DFT results

Si2H6(a) → SiH3SiH2(a) + H(a) on the Mo(110) surface with a preadsorbed fluorine density of 10.7 atoms/nm², 1.12 nm² cell
functional: optB88-vdW//rev-vdW-DF2
remark: the same calculation in rev-vdW-DF2 missed its lab check on clean surfaces' barriers; the layer rearranges into a higher form than its reference, and a lower one may exist; the layer has a lower arrangement that the search missed
reverse activation barrier from the separately adsorbed products: 1.84 eV